Simulation summary

Calculations on Sr3Al2As4 (C2/c, monoclinic) with DFT-r2SCAN yield a net moment of 0.0 μB/atom.
With DFT-r2SCAN, we obtain for TiPdSb (F-43m, cubic) an energy of formation of -0.6 eV/atom.